DFT results

r²SCAN gives Ca6SiN2Se (Cmmm) a calculated band gap of 0.63 eV.
r²SCAN predicts that Cu4NaP2 (R-3m) has a calculated band gap of 0.00 eV.
DD-r2SCANH with spin-orbit coupling gives RhTe6Cl3 (R-3c) a calculated band gap of 1.44 eV.
HSE06 gives ZrBaP2 (R-3m) a calculated band gap of 0.00 eV.